DFT results

Within r²SCAN+rVV10 shifted to the HSE06 gap, K4NaCuO2S (space group P4/mmm, No. 123) is found to have a theoretical absorption edge offset above Eg of 0.56 eV, a direct optical absorption onset E_onset at 10 μm⁻¹ of 4.11 eV, an absorption coefficient at 589 nm from direct transitions of 0.00 per μm and an ideal solar cell efficiency for a 0.5 μm thick absorber with direct absorption only of 2.4 %.

BaPtZnGe2 (space group I-4m2, No. 119) was studied in DFT (r2SCAN), where its density of states at the Fermi level equals 0.38 per eV per atom.

Within DFT (r2SCAN), BaV2SiO8 (space group C2/m, No. 12) is found to have an elastic tensor component C46 of -4.7 GPa.

Within DFT (r2SCAN), Rb2PdC2 (space group P-3m1) is found to have a m*h,∥c of 0.26 m_e.